Simulation summary

crystal, symmetry, system, theory, computed band gap [eV], expt.
CaSnS3, #63, using the SrSnS3 cell parameters, HSE06, 1.19, "CaSnS3 (orthorhombic, Pnma): band gap 1.72 eV (film)"
Pb4SbBr5, #12, -, GLLB-SC, 1.88, -
NiZnSi6N6, Fm-3m, -, HSE06, 1.38, -
As2SSe2, #166, under an applied pressure of 8 GPa, N12-SX, 0.36, "As2SSe2 (amorphous) at ambient pressure: optical gap 1.62 eV (298 K, glass; edge at 15% transmission, 0.178 cm thick (absorption about 8 cm-1), optical transmission)"